crystal, symmetry, system, method, remark, result
SiCl₄ (silicon(IV) chloride), I4̄2m, -, PET-MAD-S 1.6+D3(BJ) (machine-learned potential), -, lowest optical phonon at the zone centre (negative if imaginary) 58.85 cm⁻¹
NaLi₂BrI₂, I4/mmm, external pressure of 3 GPa, WC, -, calculated smallest direct gap 4.258 eV
Mg2FeH6, Fm-3m, at 20 GPa, r2SCAN, -, electron effective mass 0.94 electron masses
BeHg₂STe₂, P6₃mc, -, r2SCAN, without LO-TO splitting, highest zone-center phonon 580 cm⁻¹
Ag₂HgGeSe₃Te, Cm, -, PET-OMAD-S+D3(BJ) (machine-learned potential), without LO-TO splitting, highest zone-center phonon 274 cm⁻¹
CaLa₂Pd₃, P4/mmm, -, HISS, -, calculated band gap 0.00 eV
SnPb₃STeSe₂, Pmm2, +1% [100] uniaxial strain, PET-OMat-S (machine-learned potential), -, "energy relative to the unstrained cell 0.416 meV/atom; uniaxial stress, positive in tension 0.426 GPa"
Ti₃Pd₅, P4/mmm, under biaxial strain of +3% in the (001) plane, MACE-MPA-0 (machine-learned potential), -, "energy relative to the unstrained cell 19.31 meV/atom; mean in-plane stress, positive in tension 6.425 GPa"
TiSiC₂, P3m1, -, N12, -, lowest optical phonon at the zone centre (negative if imaginary) 196.4 cm⁻¹
Sc2Fe3Ir, R-3m, -, PBEsol, -, bulk modulus 151 GPa
Pb₂Cd₂S₃Te, Cm, "uniaxial [010] strain of +1.6%, laterally clamped", HSE06, without LO-TO splitting, highest zone-center phonon 235 cm⁻¹
Mg2HgTe3, Cc, -, r2SCAN, -, formation energy -0.76 eV per atom
Ba₂OsBiO₆, R3̄, external pressure of 1.5 GPa, r2SCAN, not the ground state, magnetic moment 0.30 μB per atom
AuPd2Sn, I-4m2, -, HSE06, doubtful: it includes the strain energy of another functional's geometry, formation energy -0.46 eV per atom
Cu₃SbS₂Te₂, Cmm2, -, PBEsol, -, volume 21.5 Å³ per atom
Cd₄SSe₂Te, R3m, under biaxial strain of -2% in the (101̄0) plane, MACE-MPA-0 (machine-learned potential), without LO-TO splitting, highest zone-center phonon 254 cm⁻¹